Computed values

[r2SCAN+rVV10//rev-vdW-DF2] reaction AlH3(N(CH3)3)* → AlH3* + N(CH3)3* on Mo(110) precovered with 3.6 N(CH3)2 per nm², slab cell with a surface area of 1.12 nm² (remark: the same calculation in rev-vdW-DF2 missed its lab check on clean surfaces' barriers; the layer rearranges into a higher form than its reference, and a lower one may exist; it may split as it lands; no saddle, and the path may rise further): E_a along the proposed path (from the adsorbed reactant) = 1.85 eV
[optB88-vdW//rev-vdW-DF2] reaction Al(CH3)2(Cp)* → Al(CH3)2* + (Cp)* on Al-terminated NiAl(100) (remark: the same calculation in rev-vdW-DF2 missed its lab check; an adsorbate's ring lies on the surface, and has nearly left its metal; no saddle was found on the path): E_a along the proposed path (from the adsorbed reactant) = 0.19 eV